Calculated properties

crystal, symmetry, system, method, remark, result
ion-pair production in the gas phase (e + SbHBr → SbBr⁺ + H⁻ + e), -, -, ωB97M-V//ωB97X-D3(BJ), not checked against measurements, thermodynamic threshold energy at 0 K 9.96 eV
N* on clean TiN(100), -, θ = 0.86 nm⁻², RPBE, the same calculation in r2SCAN+rVV10 missed its lab check; a bond of the surface opens, adsorption energy (negative if bound) -3.77 eV; E_ad referenced to 0.5 N2 1.30 eV
one Ni atom on free-standing pristine monolayer 1T-HfSe2, -, -, RPBE on r2SCAN+rVV10 geometries, the same calculation in r2SCAN+rVV10 missed its lab check, "maximum binding energy over all sites, relative to the free atom (positive = bound) 3.49 eV"
gaseous GeCl(NH2)3⁺, -, "doublet, cation of: triaminochlorogermane", ωB97X-D3(BJ), -, ZPE correction 2.156 eV
aqueous SiHF2-GeH3, -, before any attack on the bond shown by the dash, ωB97M-V/SMD//B3LYP-D4, -, "Si(central)–Ge(leaving) Wiberg index 0.95; IAO net charge q(Si) of the central atom 1.38 e; leaving Ge atom charge (IAO) 0.19 e; energy of the highest occupied molecular orbital -10.286 eV; LUMO energy level (E_LUMO, potentially a diffuse state) 1.073 eV"
an adlayer of C6H6 on Ru/Si-terminated CsCl-type RuSi(110), -, 1.7 nm² cell, rev-vdW-DF2, "at best metastable in rev-vdW-DF2; a forced packing, past saturation", "work function for an areal density of 2.9 adsorbates per nm² 4.14 eV; adsorbate Bader charge, averaged over the adlayer, at 2.9 adsorbates/nm² -0.59 e"
gas-phase dissociation Bi(OMe)2⁺ → Bi(OMe) + OCH3⁺ (rearranged), -, -, ωB97M-V//ωB97X-D3(BJ), not checked against measurements, ΔE_diss(0 K) 2.16 eV
a-SiO2 slab with 4.1 surface OH per nm², -, "reaction nPrCOOH → C4H7O2* + H* (by O-H scission, opening one of the surface's Si-O bonds; nPrCOOH = butanoic acid), supercell area of 1.45 nm²", ωB97M-V//r2SCAN+rVV10, not checked against measurements; one patch of a glass that a learned potential made; the slab has a lower form, "final-state energy with products adsorbed, relative to reactants at infinite separation -0.90 eV"
gas-phase ion-pair formation e⁻ + HfCpBr2 → HfCpBr⁺ + Br⁻ + e⁻, -, -, r2SCAN-D4//ωB97X-D3(BJ), not checked against measurements, thermodynamic threshold energy at 0 K 7.80 eV
sinoite (Si2N2O), -, "N on the O site, most favourable atomic arrangement for each defect charge", DFT (r2SCAN), not checked against measurements, (−/0) defect level above the top of the valence band 1.49 eV; linear pressure coefficient of ε(0/-1) − E_VBM 10 meV/GPa; pressure derivative of the (0/-1) level depth below the conduction-band minimum 56 meV/GPa
anatase (TiO2), -, Cu-for-Ti substitution, DFT (r2SCAN), this charge state isn't settled, Bader charge of the Cu atom in charge state +3 1.55 e; Bader charge of the Cu atom in charge state +2 1.41 e; Bader charge of the Cu atom in charge state -1 1.54 e; Bader charge of the Cu atom in charge state -2 1.30 e; Bader charge of the Cu atom in charge state -3 1.02 e
copper at the Σ5 [001](210) symmetrical tilt grain boundary in fcc aluminum, -, "interstitial dopant, areal concentration 5.61×10¹⁸ m⁻²", r2SCAN + Landauer transport, this method missed its lab check on pure metals' clean boundaries; may not be converged, RA_doped − RA_clean -0.023 fΩ m²; area-specific resistance 0.414 fΩ m²; mean electron reflection probability 36.9 %; ballistic Landauer conductance per unit area 0.8912 ×10¹⁵ S/m²
"fluorinated wurtzite ZnO(10-10), with 11.9 F per nm²", -, "ligand transfer F* + SiCl2(CH3)2 → Cl* + SiFCl(CH3)2, which hands Cl to a top Zn atom (originally bonded to 4 F and 1 O), 1.34 nm² cell", r2SCAN+rVV10, "the surface is metastable, as it has a lower form", atomic charge of the reacting F atom at the transition state from Bader analysis -0.82 e; atomic charge of the reacting Si atom at the transition state from Bader analysis 2.94 e; atomic charge of the reacting Cl atom at the transition state from Bader analysis -0.69 e
baddeleyite-type HfO2, -, "Na-for-Hf substitution, charge -2, spin 1/2, about C1 symmetry, nucleus: Hf with 7 O at 2.05 to 2.23 Å, 3.16 Å from the atom with the most spin", PBEsol on HSE06 geometries, this charge is never the stable one, spin density integrated over the atom's Voronoi cell -0.002 electrons
the product complex of the gas-phase silylation Ru(MeCp)2 + SiH4 → Ru(MeCp)(SiH3) + MeCpH, -, singlet; MeCpH: 1-methylcyclopentadiene, PW6B95-D3(BJ)//ωB97X-D3(BJ), not checked against measurements, "H(298 K) − ΣH(free reactants, 298 K) 45.9 kJ/mol"
SiO2 on the polar faces of 4H-SiC, -, C atom (bonded to 4 Si at 1.85 to 1.90 Å; 3.4 Å from the defect's centre; 0.7 Å into the 4H-SiC from the interface at the C face (000-1) of 4H-SiC) at interstitial H (charge -1; 1.7 Å into the amorphous SiO2 from the interface at the C face (000-1) of 4H-SiC) in a stack, PBEsol ΔSCF on HSE06 geometries, atoms' shifts narrowly missed their lab check; one small model of the interface; atoms move off their sites, "C 1s binding energy shift with respect to the average in the interior of defect-free 4H-SiC -0.43 eV; carbon 1s chemical shift excluding final-state screening, referred to the average photoemission line inside the defect-free SiC (4H polytype) -0.64 eV; C 1s CLS, final-state part (ref. mean line inside defect-free 4H-SiC) 0.21 eV"
"Pca2₁ Hf0.5Zr0.5O2 with 12.5% Sc on cation sites, compensated by vacancies on 3.12% of O sites", -, "single-domain (111) epitaxial film at +2% in-plane biaxial strain, single Hf14Zr14Sc4O62 SQS, 1 ∥ long axis, 3 ∥ polarization defined relative to the fluorite phase", r2SCAN+rVV10, not checked against measurements; the polar phase is strongly distorted; functionals disagree widely, "d33,f along the film normal 8.93 pm/V"
the reaction CH3CH2C* → CH3CHC* + H* on Si-terminated ZrSi2(021) (axes c < a < b), -, -, optB88-vdW//rev-vdW-DF2, not checked against measurements, reaction energy for separately adsorbed reactants and products 0.09 eV
dissociative electron capture by gaseous InI2 to give InI⁻ and atomic iodine, -, -, B2GP-PLYP-D3(BJ)//ωB97X-D3(BJ), not checked against measurements, thermodynamic threshold energy at 0 K 0.37 eV
amorphous GaZnO_x (Ga/Zn = 5/1), -, "O atom (bonded to 3 Ga; 2.72 Å from the defect) at an O vacancy (charge 0; the missing O was bonded to 3 Ga; nearest metals Ga at 1.4 Å, Ga at 1.5 Å, Ga at 2.1 Å, Ga at 3.2 Å and Ga at 3.3 Å)", DFT (r2SCAN), not checked against measurements; a learned potential made the glass; with the core hole its sign may differ, initial-state oxygen 1s core-electron binding energy minus its mean value in the film without defects 0.39 eV; initial-state ΔBE(O 1s) vs. the same atom without the defect 0.38 eV
BiAlO3 crystallized in a perovskite lattice, -, "R3c, cell relaxed at zero pressure, pseudocubic frame with a ≤ b ≤ c", DFT-PBEsol, "the same calculation in r2SCAN+rVV10 missed its lab check; the cell is polar, so this may be a frozen ferroelectric's response", ω_soft (E ∥ a) 82 cm-1; soft-mode frequency along the b axis 81 cm-1; soft-mode frequency along the c axis 81 cm-1; Δε_soft/ε_ion along a 0.26; fractional soft-mode contribution to ε_ion along b 0.19; relative contribution of the soft mode to the lattice dielectric constant along c 0.19
H3PO4-induced scission of the Si–O linkage of SiH3-OH in the aqueous phase, -, "3 additional explicit water molecules, 1 M etchant, associative mechanism", LC-ωPBE-D3(BJ)/SMD//B3LYP-D4, this method missed its lab check, "Gibbs energy change ΔG for forming the prereaction complex from the separated reactants at 25 °C 14.4 kJ/mol; free energy of TS1 with respect to the isolated reactants at 25 °C (Si–O formation with 2 H transfers) 58.0 kJ/mol; relative Gibbs energy of the intermediate adduct (25 °C, separated reactants taken as zero) 29.1 kJ/mol; ΔG of the product complex vs. separated reactants (25 °C) 6.9 kJ/mol"
SiC, "P63mc, no. 186", "(01-12) cleavage, 4H polytype, cut dividing one atomic layer between the two surfaces, both C-terminated", DFT (r2SCAN), -, P-wave modulus perpendicular to the plane 485 GPa
Al(111)/wz-GaN(0001)/Al(111) heterostructure under short-circuit conditions, -, "8 cation planes thick, fcc Al strained to fit the film, single domain", RPBE on r2SCAN+rVV10 geometries, "the same calculation in HSE06 missed its lab check; an electrode reconstructed; an interface reacted; sensitive to the k-mesh; in GaN, electron barriers came out too high and hole barriers too low", electron Schottky barrier height with polarization pointing away from the interface 0.46 eV; electron barrier Φ_e at the interface with positive bound polarization charge 0.62 eV; hole SBH at the interface on the tail side of the polarization vector 1.56 eV; hole injection barrier at the electrode to which the polarization points 1.40 eV
"NO/CoSi(100), Co/Si-terminated surface", -, A = 1.17 nm², RPBE//rev-vdW-DF2, not checked against measurements; the surface itself rearranges, "coverage-averaged adsorption energy at 10.2/nm², per adsorbate, negative when stable -1.16 eV"
the gas-phase dissociative ionization e⁻ + GeH3Et → GeH2Et⁺ + H + 2 e⁻, -, -, PBE0-D3(BJ)//ωB97X-D3(BJ), not checked against measurements, thermodynamic threshold energy at 0 K 10.64 eV
Cu, "Fm-3m, no. 225", Ni impurity, DFT (r2SCAN), this method missed its lab check on differences between solutes, "equilibrium activation energy for diffusion by the vacancy mechanism, relative to its most stable site 2.31 eV"
gaseous Ni(EtCp)F, -, name: (ethylcyclopentadienyl)fluoronickel, r2SCAN-D4//ωB97X-D3(BJ), not checked against measurements, vertical ionization energy 8.13 eV; IE_ad 7.84 eV
P on S's site in free-standing monolayer GaS, -, -, hybrid DFT (HSE06), not checked against measurements, formation energy when neutral (from black P and α-S) 2.11 eV
rutile TiO2, -, "(111) epi layer, imposed strain = 25% of the fully clamped value on IrO2, sp. gr. C2/m", DFT-PBEsol, not checked against measurements; its symmetry isn't settled, "lowest Γ-point optical phonon frequency (24-atom cell, no LO-TO splitting) 16 cm-1; frequency of the highest zone-center optical mode (24 atoms per cell, no LO/TO splitting) 799 cm-1"
bare ruthenium(0001), -, "reaction HfCp(NMe2)3 → Hf(C5H5)(NMe2)2* + NMe2* (HfCp(NMe2)3 = (cyclopentadienyl)tris(dimethylamido)hafnium) at a full inhibitor layer of (dimethylamino)trimethylsilane (bound by SiMe3(NMe2) → SiC5H14N* + ½ H2; 1.9 per nm²), surface cell area 1.57 nm², p = 10 Pa", transition-state theory on r2SCAN+rVV10, "not checked against measurements; from a constrained structure, not a true saddle; the inhibitors move aside, over an unknown barrier; with estimated vibrations", "lg(A/s⁻¹) for the forward reaction of the adsorbed reactant, T = 250 °C 8.4; lg(k/s⁻¹) for the reaction starting from the adsorbed state, 250 °C -6.7"
"H-transfer step from adsorbed CHCH(O)CHC to the Ir(111) surface, CHCH(O)CHC* → CCHCH(C)O* + H*", -, -, harmonic transition-state theory on rev-vdW-DF2, this method missed its lab check on barriers, "log10 k_f(200 °C) in s⁻¹ 8.2; log10 k_f(300 °C) in s⁻¹ 9.1; log10 k_f(400 °C) in s⁻¹ 9.7; log10(k_rev/s⁻¹) at 300 °C, per site at unit coverages 8.0"